DFT results

Compound & System & Method & Remark & Result \\
\hline
Pca2₁ HfO$_{2}$ with 3.12% Be on cation sites, compensated by vacancies on 1.56% of O sites & (001) film, -2% epitaxial strain, one Hf$_{31}$BeO$_{63}$ SQS supercell & PBEsol & not checked against measurements & direction-averaged clamped-strain static permittivity 21.1; out-of-plane static dielectric constant at fixed strain 22.6; average high-frequency dielectric constant ε$_{∞}$ 5.07; static dielectric constant along the long a axis at fixed strain 18.4; ε$_{b}$ at fixed strain (static) 22.4; ε$_{cc}$(0) at fixed strain, c being the polar axis 22.6 \\
N-doped monoclinic ZrO$_{2}$ (P21/c) with N on 3.12% of anion sites and charge-compensating vacancies on 1.56% of O sites & pseudomorphic to the polar phase's (001) plane biaxially strained by -2%, adopting its own minimum-energy orientation, Zr$_{32}$O$_{61}$N$_{2}$ cell & r2SCAN & not checked against measurements & direction-averaged clamped-strain static permittivity 19.1; static permittivity normal to the film at fixed strain, with its long axis along the film's normal and its twofold axis in the film's plane 16.7; average high-frequency dielectric constant ε$_{∞}$ 4.96; minimum principal static dielectric constant (clamped, constant strain) 16.3; intermediate principal static dielectric constant at constant strain 20.3; largest principal static ε$_{r}$ at constant strain 20.6 \\
rutile-type TiO$_{2}$–HfO$_{2}$ superlattice with (001) interfaces & 2 then 1 cation planes per repeat, cell relaxed to zero stress and then held fixed, P21/c symmetry, axes referred to ideal rutile with a ≤ b, one domain, 0 K & PBEsol & the same calculation in r2SCAN+rVV10 missed its lab check; the rutile cell can't hold a distortion that may lower it; functionals give different space groups; undoped rutile TiO2 comes out much too soft & average static permittivity ⟨ε$_{s}$⟩ 94.6; static k value (out of plane) 96.9; static dielectric constant ε$_{0}$ in the a direction 104; b-axis static dielectric constant 82.9; static dielectric constant along c 96.9 \\
Pca2_1 Hf$_{0.5}$Zr$_{0.5}$O$_{2}$:Al with 6.25% Al on the cation sublattice and 1.56% compensating plus 3.12% uncompensated V_O on the O sublattice & zero external stress, random alloy modelled by one Hf$_{15}$Zr$_{15}$Al$_{2}$O$_{61}$ SQS & r2SCAN+rVV10 & not checked against measurements & direction-averaged clamped-strain static permittivity 24.4; average high-frequency dielectric constant ε$_{∞}$ 5.17; static dielectric constant along the long a axis at fixed strain 20.9; ε$_{b}$ at fixed strain (static) 25.7; ε$_{cc}$(0) at fixed strain, c being the polar axis 26.6 \\
polar orthorhombic HfO$_{2}$ (space group Pca2_1) with 3.12% of the cations replaced by Nb and 1.56% of the anions replaced by N & zero external stress, random alloy modelled by one Hf$_{31}$NbO$_{63}$N SQS & r2SCAN+rVV10 & - & direction-averaged clamped-strain static permittivity 21.6; static dielectric constant along the long a axis at fixed strain 19.0; ε$_{b}$ at fixed strain (static) 23.4; ε$_{cc}$(0) at fixed strain, c being the polar axis 22.3 \\
Co-doped tetragonal (P42/nmc) Hf$_{0.5}$Zr$_{0.5}$O$_{2}$ with Co on 9.38% of cation sites and compensating vacancies on 4.69% of O sites & zero external stress, random alloy modelled by one Zr$_{15}$Hf$_{14}$Co$_{3}$O$_{61}$ SQS & HSE06 & the same calculation in r2SCAN+rVV10 missed its lab check; the tetragonal cell is distorted, and is tetragonal only on average & direction-averaged clamped-strain static permittivity 29.9; minimum principal static dielectric constant (clamped, constant strain) 22.5; intermediate principal static dielectric constant at constant strain 28.8; largest principal static ε$_{r}$ at constant strain 38.3 \\
monoclinic (P21/c) HfO2 with Gd on 12.5% of the cation sites, Ti on 6.25% of the cation sites and compensating vacancies on 3.12% of the O sites & stress-free, one quasi-random Hf26Gd4Ti2O62 cell & HSE06 & - & direction-averaged clamped-strain static permittivity 18.8; minimum principal static dielectric constant (clamped, constant strain) 15.2; intermediate principal static dielectric constant at constant strain 19.2; largest principal static ε$_{r}$ at constant strain 21.9 \\
ZrO$_{2}$ with the tetragonal P42/nmc structure & epitaxially strained to the (111) plane of the polar phase at +3% biaxial strain, in its own lowest-energy orientation & PBEsol & the same calculation in r2SCAN+rVV10 missed its lab check; the tetragonal cell is distorted, and is tetragonal only on average; functionals disagree widely; the atoms moved further after the cell was relaxed, which leaves some stress & direction-averaged clamped-strain static permittivity 26.0; static permittivity normal to the film at fixed strain, with its fourfold axis at about 55° to the film's normal 26.1; minimum principal static dielectric constant (clamped, constant strain) 17.4; intermediate principal static dielectric constant at constant strain 27.8; largest principal static ε$_{r}$ at constant strain 32.7 \\
a (110) superlattice of rock-salt MgO and BeO & 2 and 2 cation planes in turn, stress-free, space group P1, pseudocubic axes a ≤ b, single domain at 0 K and fixed strain & LDA & not checked against measurements; the rock-salt cell is probably only metastable; r2SCAN+rVV10 misses the rise in permittivity seen in real (Be,Mg)O films & average static permittivity ⟨ε$_{s}$⟩ 9.02; static k value (out of plane) 7.39; static dielectric constant ε$_{0}$ in the a direction 8.69; b-axis static dielectric constant 8.75; static dielectric constant along c 9.62 \\
rutile-type TiO$_{2}$–GeO$_{2}$ superlattice with (100) interfaces & 2 and 2 cation planes in turn, stress-free, space group Pmn21, the ideal rutile cell's axes, single domain at 0 K and fixed strain & LDA & the same calculation in r2SCAN+rVV10 missed its lab check; undoped rutile TiO2 comes out much too soft & average static permittivity ⟨ε$_{s}$⟩ 50.3; static k value (out of plane) 25.3; static dielectric constant ε$_{0}$ in the a direction 25.3; b-axis static dielectric constant 30.7; static dielectric constant along c 94.9 \\
Al,Ta-codoped polar orthorhombic Hf$_{0.5}$Zr$_{0.5}$O$_{2}$ (Pca2₁) with 12.5% Al and 12.5% Ta on the cation sites & zero external stress, random alloy modelled by one Hf$_{12}$Zr$_{12}$Al$_{4}$Ta$_{4}$O$_{64}$ SQS & r2SCAN & the polar phase is strongly distorted & direction-averaged clamped-strain static permittivity 30.9; static dielectric constant along the long a axis at fixed strain 19.5; ε$_{b}$ at fixed strain (static) 35.5; ε$_{cc}$(0) at fixed strain, c being the polar axis 37.7 \\
polar orthorhombic (Pca21) ZrO2 with Te on 3.12% of the cation sites & stress-free, one quasi-random Zr31TeO64 cell & HSE06 & - & direction-averaged clamped-strain static permittivity 25.2; static dielectric constant along the long a axis at fixed strain 22.1; ε$_{b}$ at fixed strain (static) 27.3; ε$_{cc}$(0) at fixed strain, c being the polar axis 26.3 \\
tetragonal (P42/nmc) ZrO2 with Ti on 6.25% of the cation sites & clamped to the polar phase's (111) plane at +2% biaxial strain, in its own lowest orientation, one quasi-random Zr30Ti2O64 cell & PBEsol & the same calculation in r2SCAN+rVV10 missed its lab check; the tetragonal cell is distorted, and is tetragonal only on average & direction-averaged clamped-strain static permittivity 51.1; static permittivity normal to the film at fixed strain, with its fourfold axis at about 55° to the film's normal 34.5; minimum principal static dielectric constant (clamped, constant strain) 20.1; intermediate principal static dielectric constant at constant strain 43.4; largest principal static ε$_{r}$ at constant strain 90.0 \\
TiO$_{2}$:Mg,Ta (rutile, 1 Mg_Ti + 2 Ta_Ti in 16 f.u.) & most stable arrangement identified, unstressed, Cm (No. 8), ideal rutile frame with a ≤ b, mechanically clamped monodomain at 0 K & LDA & the same calculation in r2SCAN+rVV10 missed its lab check; the rutile cell can't hold a distortion that may lower it; functionals disagree on how polar it is; the cell is polar, so this may be a frozen ferroelectric's response; undoped rutile TiO2 comes out much too soft & average static permittivity ⟨ε$_{s}$⟩ 240; static dielectric constant ε$_{0}$ in the a direction 140; b-axis static dielectric constant 140; static dielectric constant along c 439 \\
monoclinic P21/c Hf$_{0.5}$Zr$_{0.5}$O$_{2}$ with 12.5% of the cation sites substituted by Nb and 3.12% left vacant for charge compensation & zero external stress, random alloy modelled by one Zr$_{14}$Hf$_{13}$Nb$_{4}$O$_{64}$ SQS & LDA & - & direction-averaged clamped-strain static permittivity 19.5; minimum principal static dielectric constant (clamped, constant strain) 16.0; intermediate principal static dielectric constant at constant strain 20.5; largest principal static ε$_{r}$ at constant strain 22.0 \\
polar orthorhombic (Pca21) Hf0.5Zr0.5O2 with In on 6.25% of the cation sites and Ta on 6.25% of the cation sites & stress-free, one quasi-random Hf14Zr14In2Ta2O64 cell & PBEsol & - & direction-averaged clamped-strain static permittivity 24.5; static dielectric constant along the long a axis at fixed strain 21.5; ε$_{b}$ at fixed strain (static) 27.1; ε$_{cc}$(0) at fixed strain, c being the polar axis 24.9 \\